Compound & Symmetry & Case & Method & Remark & Result \\
\hline
1L WS$_{2}$ covered by amorphous HfO$_{2}$ & - & Hf atom (bonded to 7 O at 2.09 to 2.32 Å; 5.5 Å into the amorphous HfO2 from the interface) in a stack & HSE06 ΔSCF on HSE06+D3(BJ) geometries & atoms' shifts narrowly missed their lab check; one small model of the interface; the frozen core made Hf's shifts 21% too large in test molecules & core-level shift (CLS) of Hf 4f from its mean binding energy at interior sites of the amorphous HfO$_{2}$ 0.33 eV \\
polar Pca2₁ ZrO$_{2}$ containing Sr on 3.12% of cation sites together with compensating O-site vacancies on 1.56% of O sites & - & (001) film with ε$_{xx}$ = ε$_{yy}$ = +2% in the film plane, one Zr$_{31}$SrO$_{63}$ SQS supercell, all polar units switched together via the tetragonal phase & HSE06 on r2SCAN+rVV10 geometries & not checked against measurements; the tetragonal structure is no minimum here, so the path may pass by others & transition-state energy for polarization switching, relative to the initial polar state 35.4 meV per formula unit \\
amorphous InGaZnO_x (In/Ga/Zn molar ratio 5/1/3) & - & O atom (bonded to 3 In and 1 Zn; 3.02 Å from the defect) at interstitial H (charge -1; as a hydroxyl; nearest metals Zn at 2.4 Å, In at 2.6 Å, In at 2.7 Å, In at 2.7 Å and In at 2.8 Å) & HSE06 on r2SCAN geometries & such values missed their lab check; a learned potential made the glass; it may ionize in a larger cell; metals trap two of the electrons, and in HSE06 such forms are almost never as stable as charge +1 & NQCC C_Q for ¹⁷O 1.62 MHz \\
indium gallium zinc oxide & P2/m & point defect Mn$_{\mathrm{Ga}}$, Ga and Zn ordered in rows, charge 0, spin 2, about Cs symmetry, nucleus: O with 2 Zn at 1.96 Å, 1 Mn at 1.97 Å and 1 Ga at 2.08 Å, 1.97 Å from the atom with the most spin & PBEsol on HSE06 geometries & - & ¹⁷O Fermi contact term -8.69 MHz; ¹⁷O anisotropic hfi parameter (A∥ − a)/2 1.13 MHz; eQV_zz/h at the ¹⁷O nucleus 1.29 MHz; spin density integrated over the atom's Voronoi cell 0.093 electrons \\
CH2F2 adsorbed on bare W(110) & - & coverage 0.88 per nm², intact & vdW-DF2 & the same calculation in r2SCAN+rVV10 missed its lab check & adsorption energy, defined as E(adsorbate/surface) − E(surface) − E(free adsorbate) -0.21 eV \\
diamond cubic Si & Fd-3m & vacancy of Si next to interstitial Li, charge +1, spin 1, about Cs symmetry, nucleus: Si with 3 Si at 2.31 to 2.35 Å and 1 Li at 2.46 Å, with the most spin, mean of 2 alike & r2SCAN on HSE06 geometries & the isotropic part lacks core polarization & isotropic hyperfine interaction with the ²⁹Si nucleus -53.2 MHz; silicon-29 dipolar hyperfine coupling constant (A∥ − A$_{iso}$)/2 -23.1 MHz \\
gas-phase dissociative electron attachment e⁻ + n-C4F9 → 1-C4F8 + F⁻ & - & parent molecule: nonafluorobutyl radical & r2SCAN-D4//ωB97X-D3(BJ) & not checked against measurements & thermochemical threshold E$_{th}$(0 K) -0.64 eV \\
AlCl overlayer on NiAl(110) with both Al and Ni exposed & - & slab area 0.94 × 10⁻¹⁴ cm² per cell & rev-vdW-DF2 & a forced packing, past saturation & φ (coverage 12.8 nm⁻²) 4.38 eV; mean Bader charge per adsorbate at 12.8 per nm² 0.43 e \\
the reaction Ru(cymene)(tmm)* + O* → Ru(tmm)* + cyclo[C(CH(CH3)2)CH(O)CHC(CH3)CHCH]* on Ru(0001) & - & cymene: p-cymene, tmm: trimethylenemethane & RPBE//rev-vdW-DF2 & the path may rise further; only an estimate, as no saddle converged & activation energy relative to the separately adsorbed reactants 1.77 eV \\
amorphous SiO$_{2}$ surface with an OH density of 4.1 nm⁻² & - & reaction O-H* + Ru(dmpd)2 → O-Ru(dmpd)* + Hdmpd (Ru(dmpd)2 = bis(2,4-dimethylpentadienyl)ruthenium), 10 Pa gas pressure, 1.45 nm² cell & transition-state theory on HSE06-D3(BJ)//r2SCAN+rVV10 & r2SCAN+rVV10 missed its lab check on sticking probabilities; a higher saddle may lie on the way; a lower path may exist; one patch of a glass that a learned potential made; the saddle may be that of another motion; the slab has a lower form & activation energy for reaction out of the adsorbed state from the Arrhenius equation at 250 °C 1.54 eV; log10 of the first-order rate constant for reaction of the adsorbed species, in s⁻¹, at 250 °C -2.3; log10(k$_{rev}$/s⁻¹) at 250 °C 4.9; log10 of the reaction probability at 250 °C -8.3 \\
CdGeSr & Pnma & r2SCAN-relaxed structure, b < a < c & PBEsol + Boltzmann transport with a constant relaxation time & the same calculation in r2SCAN missed its lab check on Hall coefficients for a constant mean free path; the mean Hall coefficient's sign depends on the scattering that is assumed & low-field Hall coefficient R$_{0}$ for H ∥ a at T = 295 K -5.11 ×10⁻¹⁰ m³/C; weak-field ordinary Hall coefficient at 295 K with the magnetic field along the b axis -2.80 ×10⁻¹⁰ m³/C; low-field ordinary R$_{H}$ (295 K, H ∥ c) 7.87 ×10⁻¹⁰ m³/C; ordinary Hall coefficient R$_{0}$ in the weak-field limit at 295 K, averaged over directions (negative for electron-like carriers) -0.016 ×10⁻¹⁰ m³/C \\
HfO$_{2}$ on indium-terminated (001) InAs & - & O atom (bonded to 2 Hf at 2.05 to 2.11 Å and 1 In at 2.16 Å; 0.7 Å into the amorphous HfO2 from the interface) in a stack & r2SCAN ΔSCF on HSE06 geometries & atoms' shifts narrowly missed their lab check; one small model of the interface & core-level shift (CLS) of O 1s from its mean binding energy at interior sites of the amorphous HfO$_{2}$ -0.47 eV \\
gallium(III) nitride & - & point defect Cu$_{\mathrm{Ga}}$, net magnetization 2 μB (q = 0), 1 μB (q = -1) & DD-r2SCAN + one-dimensional multiphonon theory with HSE06 coupling & from an extrapolated curve; other routes probably dominate; such values missed their lab check badly, and real capture can be far faster & hole-capture cross section of the -1 charge state at 300 K, direct multiphonon process 8.7e-17 cm² \\
a-Si$_{3}$N$_{4}$ slab terminated by NH$_{2}$ (4.3 nm⁻²) and NH (4.3 nm⁻²) & - & reaction N-H* + Ru(PhEt)(Et-chd) → N-Ru(PhEt)(Et-chd·H)* (Ru(PhEt)(Et-chd) = (1-ethyl-1,4-cyclohexadiene)(ethylbenzene)ruthenium), 10 Pa gas pressure, 1.16 nm² cell & transition-state theory on optB88-vdW//r2SCAN+rVV10 & r2SCAN+rVV10 missed its lab check on sticking probabilities; a lower path may exist; crowded by its periodic images; its edge-sharing tetrahedra may be unusually reactive; one patch of a glass that a learned potential made; the path runs on past a lower product; the product can fall back, so it assumes a further step that takes 1 s; the slab has a lower form; with estimated vibrations & log10 of the net rate per site in s⁻¹ at 150 °C, ignoring competing reactions -19.5; log10 of the net rate per site in s⁻¹ at 250 °C, ignoring competing reactions -18.7; log10 of the net rate per site in s⁻¹ at 350 °C, ignoring competing reactions -18.3; log10 of the net rate per site in s⁻¹ at 450 °C, ignoring competing reactions -17.9 \\
gaseous Al(SiMe3)Cl & - & name: chloro(trimethylsilyl)aluminium & ωB97M-V//ωB97X-D3(BJ) & - & Al 3p character of the excess-electron orbital in the relaxed anion 40 %; Al 3s character of the excess-electron orbital in the relaxed anion 24 %; Si 3p character of the excess-electron orbital in the relaxed anion 13 %; Cl 3p character of the excess-electron orbital in the relaxed anion 5 %; Si 3s character of the excess-electron orbital in the relaxed anion 5 %; C 2p character of the excess-electron orbital in the relaxed anion 5 % \\
amorphous In-Ga-Zn oxide (In:Ga:Zn = 3:1:1) & - & O atom (bonded to 1 In and 3 Zn; 3.60 Å from the defect) at an O vacancy holding one H (charge -1; as H on metal; the missing O was bonded to 2 In and 2 Zn; nearest metals Ga at 1.6 Å, In at 1.6 Å, Zn at 2.1 Å, Ga at 3.2 Å and Zn at 3.4 Å) & HSE06 on r2SCAN geometries & such values missed their lab check; a learned potential made the glass; it may ionize in a larger cell; metals trap two of the electrons, and in HSE06 such forms are almost never as stable as charge +1; the sign means little, as η is near 1 & NQCC C_Q for ¹⁷O -0.92 MHz \\
Ca adatom on a free-standing 1H-MoS$_{2}$ monolayer with a nearest-neighbour S divacancy in the top layer & - & - & r2SCAN+rVV10 & not checked against measurements & out-of-plane diffusion barrier across the sheet from the top side, from the landing site 6.03 eV; penetration barrier from below, relative to the landing site 5.27 eV \\
Al & Fm-3m & interstitial S & RPBE & not checked against measurements; may not be converged with the cell's size & site energy of S relative to its most favourable site, E$_{f}$ − E$_{f}$,min 0.91 eV \\
gas-phase reaction TeH(nPr) → TeH2 + propene & - & - & ωB97M-V//PBE0-D3(BJ) in PySCF & not checked against measurements & reaction enthalpy change, ΔH$_{rxn}$ (298 K) 81.8 kJ mol⁻¹ \\
Ge$_{4}$LaRh$_{6}$ & P$\bar{6}$m2 & geometry optimized at the r²SCAN level & PBEsol + Boltzmann transport with a constant mean free path & the same calculation in r2SCAN missed its lab check & low-field Hall coefficient R$_{0}$ for H ∥ a at T = 295 K 3.95 ×10⁻¹⁰ m³/C; low-field ordinary R$_{H}$ (295 K, H ∥ c) -9.78 ×10⁻¹⁰ m³/C; ordinary Hall coefficient R$_{0}$ in the weak-field limit at 295 K, averaged over directions (negative for electron-like carriers) -0.630 ×10⁻¹⁰ m³/C \\
rutile-structured TiO$_{2}$ with 1 aluminum substituted for titanium and 1 interstitially incorporated hydrogen per 8 formula units & - & lowest-energy site configuration examined, film of (001) orientation biaxially strained to 0%, P1 space group, axes as in ideal rutile with b ≥ a & DFT-PBEsol & the same calculation in PBEsol on the r2SCAN+rVV10 structure missed its lab check & ε$_{∞}$,aa 6.37; b-axis optical permittivity 6.45; ε$_{∞}$ along c 7.46 \\
CH$_{3}$OH_ad → CH$_{2}$OH_ad + H_ad on PtSi (011) (Si-terminated, axes b < a < c) & - & - & r2SCAN+rVV10//rev-vdW-DF2 & not checked against measurements & Δ$_{r}$E for separately adsorbed species -0.59 eV \\
gas-phase reaction MoH2Cp2 + SiH3NHSiH3 → MoH(N(SiH3)2)Cp2 + H2 & - & second reactant: a molecular model of an imide bridge; surface modeled: silicon nitride & transition-state theory with Eckart tunneling on r2SCAN-D4//ωB97X-D3(BJ) & not checked against measurements & log10 of the high-pressure-limit rate constant (cm³ molecule⁻¹ s⁻¹) at 100 °C -45.5; log10 of the high-pressure-limit rate constant (cm³ molecule⁻¹ s⁻¹) at 200 °C -39.1; log10 of the high-pressure-limit rate constant (cm³ molecule⁻¹ s⁻¹) at 300 °C -34.8; log10 of the high-pressure-limit rate constant (cm³ molecule⁻¹ s⁻¹) at 400 °C -31.8 \\
Hg$_{3}$Li & P6$_{3}$/mmc & geometry optimized at the r²SCAN level & r2SCAN + SOC & - & average Fermi velocity 11.0 ×10⁵ m/s \\